DD-PBE0 on HSE06 geometries run on hexagonal La2O3, Si_La-V_La associate, charge -1, spin 1/2, about C1 symmetry, nucleus: La with 7 O at 2.35 to 2.67 Å, 2.49 Å from the atom with the most spin, mean of 2 alike (remark: this charge is never the stable one) finished: N↑ − N↓ in the atom's Voronoi cell = -0.008 electrons
PBEsol on HSE06 geometries run on monoclinic HfO2 (P21/c), Tc on Hf's site, charge -1, spin 1, about C1 symmetry, nucleus: Hf with 7 O at 2.04 to 2.24 Å, 3.15 Å from the atom with the most spin finished: N↑ − N↓ in the atom's Voronoi cell = 0.003 electrons
PBEsol on HSE06 geometries run on zinc blende GaAs (F-43m), Ga_As-N_As associate, charge +1, spin 1/2, about C1 symmetry, nucleus: Ga with 1 N at 2.03 Å, 1 Ga at 2.46 Å and 2 As at 2.54 to 2.58 Å, 2.46 Å from the atom with the most spin finished: N↑ − N↓ in the atom's Voronoi cell = 0.040 electrons
r²SCAN on HSE06 geometries run on wurtzite AlN (P63mc), Ca_Al-Ti_Al associate, charge -1, spin 1/2, about Cs symmetry, nucleus: N with 3 Al at 1.86 to 1.87 Å and 1 Ti at 2.05 Å, 2.05 Å from the atom with the most spin finished: N↑ − N↓ in the atom's Voronoi cell = 0.032 electrons
DD-PBE0 on HSE06 geometries run on m-ZrO2, point defect Nb_Zr, charge 0, spin 1/2, about C1 symmetry, nucleus: Zr with 7 O at 2.04 to 2.28 Å, 3.32 Å from the atom with the most spin finished: N↑ − N↓ in the atom's Voronoi cell = 0.001 electrons
r²SCAN on HSE06 geometries run on β-Si3N4, point defect Bi_Si, charge 0, spin 1/2, about Cs symmetry, nucleus: Si with 4 N at 1.69 to 1.76 Å, 3.97 Å from the atom with the most spin (remark: this charge is never the stable one) finished: N↑ − N↓ in the atom's Voronoi cell = 0.005 electrons
r²SCAN on HSE06 geometries run on rutile TiO2 (P42/mnm), Pd on Ti's site, charge -1, spin 1/2, about D2h symmetry, nucleus: Ti with 6 O at 1.88 to 2.01 Å, 2.91 Å from the atom with the most spin, mean of 2 alike finished: N↑ − N↓ in the atom's Voronoi cell = 0.021 electrons
r²SCAN on HSE06 geometries run on α-quartz SiO2 (P3221), S_O-V_Si associate, charge +1, spin 1/2, about C1 symmetry, nucleus: Si with 4 O at 1.59 to 1.66 Å, 2.91 Å from the atom with the most spin (remark: this charge is never the stable one) finished: N↑ − N↓ in the atom's Voronoi cell = 0.002 electrons
PBEsol on HSE06 geometries run on cubic Y2O3, point defect Sn_Y, charge 0, spin 1/2, on the Y site with 6 O at a mean 2.28 Å, about S6 symmetry, nucleus: Y with 6 O at 2.25 to 2.33 Å, 3.51 Å from the atom with the most spin, mean of 6 alike (remark: this charge is never the stable one) finished: N↑ − N↓ in the atom's Voronoi cell = 0.009 electrons
r²SCAN on HSE06 geometries run on 4H-SiC (P63mc), Be_Si-Ti_Si associate, 4H polytype, charge -1, spin 1/2, on the hexagonal site of Si and the quasi-cubic site of Si, about C1 symmetry, nucleus: C with 4 Si at 1.89 to 1.90 Å, 2.96 Å from the atom with the most spin finished: N↑ − N↓ in the atom's Voronoi cell = 0.058 electrons
DD-PBE0 on HSE06 geometries run on ordered Hf0.5Zr0.5O2 (Pc), Mg_Hf-H_i associate, polar orthorhombic phase, Hf and Zr in alternate (001) planes, charge 0, spin 1/2, about C1 symmetry, nucleus: Hf with 7 O at 2.02 to 2.27 Å, 2.27 Å from the atom with the most spin (remark: this charge is never the stable one) finished: N↑ − N↓ in the atom's Voronoi cell = -0.011 electrons
DD-PBE0 on HSE06 geometries run on Si-I, Ga_Si-Mn_i associate, charge 0, spin 2, about Cs symmetry, nucleus: Mn with 9 Si at 2.45 to 2.80 Å and 1 Ga at 2.49 Å, part of the defect and with the most spin finished: N↑ − N↓ in the atom's Voronoi cell = 3.527 electrons
PBEsol on HSE06 geometries run on zinc blende Si0.5Ge0.5, point defect Cd_Si, an ordered alloy, charge 0, spin 1, about C3v symmetry, nucleus: Ge with 3 Si at 2.36 to 2.38 Å and 1 Cd at 2.60 Å, with the most spin, mean of 3 alike (remark: the ground state is unsure; probably depends on the cell's size) finished: N↑ − N↓ in the atom's Voronoi cell = 0.155 electrons
DD-PBE0 on HSE06 geometries run on tetragonal SrTiO3 (I4/mcm), Co on Ti's site, charge -1, spin 2, about C1 symmetry, nucleus: Ti with 6 O at 1.88 to 2.05 Å, 3.89 Å from the atom with the most spin (remark: the ground state is unsure; some of the distortion may be the host's own) finished: N↑ − N↓ in the atom's Voronoi cell = 0.012 electrons
DD-PBE0 on HSE06 geometries run on zinc blende GaP, point defect P_Ga, charge -1, spin 1/2, about C3v symmetry, nucleus: P with 3 P at 2.29 to 2.30 Å, part of the defect and with the most spin finished: N↑ − N↓ in the atom's Voronoi cell = 0.282 electrons
r²SCAN on HSE06 geometries run on monoclinic Ga2O3, Be_Ga-Be_Ga associate, charge -1, spin 1/2, on the Ga site with 4 O at a mean 1.84 Å and the Ga site with 4 O at a mean 1.84 Å, about Cs symmetry, nucleus: Ga with 6 O at 1.92 to 2.12 Å, 2.12 Å from the atom with the most spin finished: N↑ − N↓ in the atom's Voronoi cell = -0.007 electrons